First-principles data

Compound & System & Method & Remark & Result \\
\hline
unsupported (010) nanosheet comprising 6 cationic layers of m-ZrO$_{2}$ (P21/c) & clean slab with optimized in-plane lattice vectors, areas as cleaved & HSE06 on r2SCAN+rVV10 geometries & not checked against measurements; the k-mesh can miss a band edge & ionisation energy I (mean of top and bottom faces) 8.97 eV; E$_{vac}$ − E$_{CBM}$ averaged over both faces 3.81 eV; calculated band gap E$_{g}$ (counting any surface states) 5.16 eV \\
bare (001)-oriented monoclinic WO$_{3}$ surface & ordered monolayer of the thiol C6H5F9S (R-SH → RS* + H*, R = 1H,1H,2H,2H-perfluorohexyl, H* on a surface anion) & r2SCAN+rVV10 on rev-vdW-DF2 geometries & not checked against measurements; a small difference, which magnifies errors; at one density or more, protons moved, so the layer isn't quite the equation's product & reaction energy ΔE$_{r}$ per molecule inserted into the monolayer (from 1.84 to 3.69 molecules/nm², negative if downhill) -1.6 eV \\
amorphous SiO$_{2}$ surface bearing 4.1 OH groups per nm² & bis(tert-butylimido)bis(dimethylamido)molybdenum adsorbed, 1.45 nm² supercell & HSE06-D3(BJ)//r2SCAN+rVV10 & not checked against measurements; one patch of a glass that a learned potential made; the slab has a lower form & molecular adsorption energy, E(surface + molecule) − E(surface) − E(molecule) -1.43 eV \\
gaseous bis(cyclopentadienyl)dimethyltitanium (TiCp2Me2) & C atom (bonded to H, 2 C and Ti; one of 10 alike), isolated molecule & r2SCAN on r2SCAN+rVV10 geometries & - & net Bader charge of the carbon atom in the ground state -0.16 e; QTAIM charge of C in the presence of the core hole, including the hole's charge -1.27 e; range (max − min) of C 1s shifts over like atoms in the initial-state approximation 0.10 eV \\
diamond cubic Si & Ta$_{i}$ defect, net spin moment: 3 μB for charge +2, 2 μB for charge +1 & r2SCAN & the spin is unsure; such barriers missed their lab check, and real ones can be far lower & nonradiative electron capture barrier in the Marcus approximation, charge state +2 before capture 1.69 eV; classical activation energy for hole capture at charge +1, from the CC diagram 0.00 eV; Marcus hole-capture barrier, q = +1 0.00 eV \\
Hf(OtBu)4 adsorbed on β-Si3N4(0001) with 6.0 F and 6.0 NH per nm² & coverage 0.67 per nm², intact & r2SCAN+rVV10 & not checked against measurements & adsorption energy, negative when adsorption is favourable -0.84 eV \\
amorphous oxide with a metal composition of In:Ga:Zn = 2:1:1 & Zn atom (bonded to 4 O and 1 H; to 5 O without the defect; 2.07 Å from the defect) at an O vacancy holding one H (charge +1; as H on metal; the missing O was bonded to 1 In, 1 Ga and 1 Zn; nearest metals Ga at 1.7 Å, Zn at 2.1 Å, In at 2.1 Å, In at 3.6 Å and In at 3.8 Å) & HSE06 on r2SCAN geometries & such values missed their lab check; a learned potential made the glass & ⁶⁷Zn quadrupolar coupling constant C_Q -16.8 MHz \\
the reaction N(CH3)2* + N2H4* → HN(CH3)2* + NH2NH* on W(110) & - & harmonic transition-state theory on r2SCAN+rVV10//rev-vdW-DF2 & the same calculation in rev-vdW-DF2 missed its lab check on barriers & log10 of the forward reaction rate per site in s⁻¹ at unit coverages and 200 °C 7.0; log10 of the forward reaction rate per site in s⁻¹ at unit coverages and 300 °C 8.0; log10 of the forward reaction rate per site in s⁻¹ at unit coverages and 400 °C 8.7; 300 °C reverse rate constant per site at unit coverages, log10(k/s⁻¹) 3.1 \\